Simulation summary

We ran HISS on missing oxygen atom in amorphous Ga-Zn oxide with an Ga-to-Zn atomic ratio of 1:5 (S6 (150-atom structural model)) (remark: a learned potential made the glass; not checked against measurements; corrected for the glass's own relaxation) and found that its long-range E_m from the lowest-energy site in the +2 charge state is 1.70 eV.
We ran DD-PBE0 on interstitial H in amorphous Ga-Zn oxide (Ga:Zn = 2:1) (168-atom sample no. 7) (remark: a learned potential made the glass; the activation energy is too high, to judge by measurements) and found that its long-range E_m from the lowest-energy site in the +1 charge state is 1.12 eV.
When an O vacancy in amorphous In-Zn oxide (In:Zn = 1:1) (162-atom sample no. 3) is calculated with r²SCAN (remark: a learned potential made the glass; not checked against measurements; corrected for the glass's own relaxation), the long-range E_m from the lowest-energy site in the +2 charge state is 0.95 eV.
When missing oxygen atom in amorphous Ga-Zn oxide with an Ga-to-Zn atomic ratio of 5:1 (S4 (174-atom structural model)) is calculated with r²SCAN (remark: a learned potential made the glass; not checked against measurements; corrected for the glass's own relaxation), the long-range E_m from the lowest-energy site in the +2 charge state is 1.59 eV.
We ran HISS on interstitial hydrogen in amorphous indium gallium zinc oxide (In:Ga:Zn = 3:1:2) (S3 (168-atom structural model)) (remark: a learned potential made the glass; the activation energy is too high, to judge by measurements; corrected for the glass's own relaxation) and found that its long-range E_m from the lowest-energy site in the +1 charge state is 1.47 eV.